First-principles data

Interstitial H next to interstitial O in alpha-Al2O3 in R-3c (charge 0, spin 1/2, about C1 symmetry, nucleus: O with 4 Al at 1.84 to 2.00 Å, 2.18 Å from the atom with the most spin) was studied in HSE (remark: this charge is never the stable one), where its isotropic ¹⁷O hyperfine coupling a equals -27.6 MHz, its axial ¹⁷O hyperfine coupling b (A∥ = a + 2b) equals -8.22 MHz, its quadrupole coupling eQVzz/h of ¹⁷O equals 1.97 MHz, its field-gradient asymmetry η equals 0.71, its net spin on the atom (in its Voronoi cell) equals 0.044 electrons and its net s spin on the atom (in its PAW sphere) equals 0.003 electrons.
Sn on Hf's site in monoclinic HfO2 in P21/c (charge -1, spin 1/2, about C1 symmetry, nucleus: O with 3 Hf at 2.12 to 2.19 Å and 1 Sn at 2.31 Å, 2.31 Å from the atom with the most spin) was studied in HSE (remark: this charge is never the stable one), where its isotropic ¹⁷O hyperfine coupling a equals -105 MHz, its axial ¹⁷O hyperfine coupling b (A∥ = a + 2b) equals -12.0 MHz, its quadrupole coupling eQVzz/h of ¹⁷O equals -0.81 MHz, its field-gradient asymmetry η equals 0.37, its net spin on the atom (in its Voronoi cell) equals 0.093 electrons and its net s spin on the atom (in its PAW sphere) equals 0.012 electrons.
The F–B complex (FO–BSi) in α-quartz silica in P3_221 (charge -1, spin 1/2, about C1 symmetry, nucleus: O with 2 Si at 1.61 Å, 3.62 Å from the atom with the most spin) was studied in HSE (remark: this charge is never the stable one), where its isotropic ¹⁷O hyperfine coupling a equals -4.61 MHz, its axial ¹⁷O hyperfine coupling b (A∥ = a + 2b) equals -0.65 MHz, its quadrupole coupling eQVzz/h of ¹⁷O equals -5.45 MHz, its field-gradient asymmetry η equals 0.20, its net spin on the atom (in its Voronoi cell) equals 0.011 electrons and its net s spin on the atom (in its PAW sphere) equals 0.001 electrons.